amorphous In-Zn oxide (In:Zn = 1:2), Zn atom (bonded to 4 O at 1.95 to 2.03 Å) (the higher in coupling of 2 such), defect-free, quenched sample 3 | DFT-r2SCAN (remark: such values missed their lab check; a learned potential made the glass) | quadrupole coupling C_Q of ⁶⁷Zn: 17.1 MHz | field-gradient asymmetry η: 0.68